Ca2AsPS6 [#146] by r2SCAN+D3(BJ) (remark: without LO-TO splitting) -> highest-frequency Γ mode without LO–TO splitting 572 1/cm
KB2BiO6 [#148], lattice fixed to that of KB2SbO6 by r²SCAN (remark: without LO-TO splitting) -> highest-frequency Γ mode without LO–TO splitting 1256 1/cm